DFT results

Formula, Case, Theory, Remark, Result
amorphous indium gallium oxide with an atomic In:Ga ratio of 1:1, "O atom (bonded to 2 In and 1 Ga; 2.86 Å from the defect) at an O vacancy holding one H (charge +1; as H on metal; the missing O was bonded to 2 In and 2 Ga; nearest metals Ga at 2.1 Å, In at 2.2 Å, Ga at 2.4 Å, In at 2.9 Å and In at 3.4 Å)", LAK on r2SCAN geometries, "such values missed their lab check; a learned potential made the glass; the structure isn't a minimum in HSE06; the sign means little, as η is near 1", ¹⁷O C_Q 5.06 MHz
amorphous indium zinc oxide with an atomic In:Zn ratio of 1:2, "O atom (bonded to 2 In and 2 Zn; 3.36 Å from the defect) at an O vacancy holding two H (charge +2; as one H on metal and a hydroxyl; the missing O was bonded to 2 In and 1 Zn; nearest metals Zn at 1.9 Å, In at 2.0 Å, In at 2.0 Å, In at 3.2 Å and Zn at 3.9 Å)", HSE06 on r2SCAN geometries, such values missed their lab check; a learned potential made the glass, ¹⁷O C_Q 1.81 MHz
amorphous In-Ga oxide (In:Ga = 1:2), "O atom (bonded to 1 In and 2 Ga at 1.82 to 2.11 Å), defect-free, quenched sample 4", DFT (r2SCAN), such values missed their lab check; a learned potential made the glass, ¹⁷O C_Q 5.64 MHz; η (EFG) 0.29
amorphous indium gallium oxide with an atomic In:Ga ratio of 3:1, "O atom (bonded to 3 In at 2.09 to 2.14 Å), pristine structure from quench run 6", DFT (r2SCAN), such values missed their lab check; a learned potential made the glass, ¹⁷O C_Q 5.27 MHz; η (EFG) 0.38